Calculated properties

Pd2B(1 1 0) [Pnnm], 13.8 Å slab; r²SCAN; surface energy per unit area 1.45 J/m²